Computed values

With transition-state theory on r2SCAN+rVV10 (no better than guessing on published processes), we obtain for the initial uptake of tricarbonyl(trimethylenemethane)ruthenium after the inhibitor (dimethylamino)trimethylsilane (100 Pa; a layer with a one-molecule gap in each cell wherever it stays) on TiN(111), with a full layer of F in the places of the next N versus amorphous SiO2 with 4.1 OH per nm² (at 10 Pa precursor) (remark: this method missed its lab check on sticking probabilities; first steps on ideal surfaces, not a film's selectivity; one patch of a glass that a learned potential made; the reference surface relaxed to a lower form; the slab has a lower form; this approach missed its lab check on selectivity; uptake on F-covered TiN may be too high; uptake on SiO2 is rough) a log10 of the uptake rate on F-covered TiN over that on SiO2 (150 °C) of -3.6.